DFT results

We ran HSE06 on Hg₂Ge₂O₅ in C2, No. 5 (remark: without LO-TO splitting) and found that its top zone-centre optical mode is 919 cm-1.